First-principles data

As measured, unstrained CoNb3S6 (P6322) has a band gap of 0 eV (metallic, no gap).
Q: What does LDA give for CoNb3S6 (P6_322) (-3% isotropic strain within the (0001) plane)?
A: The calculated band gap is 0.00 eV.